Q: What does r²SCAN give for Hg2B [P-3m1]?
A: The volume is 19.0 Å³/atom.

Q: What does PBEsol+DMFT give for tetragonal Co₂CrSe₄ [#111]?
A: The largest lasting moment of a d shell in the paramagnet is 1.026 μB, the largest instantaneous moment of a d shell is 2.083 μB and the mass enhancement of the quasiparticles is 2.304.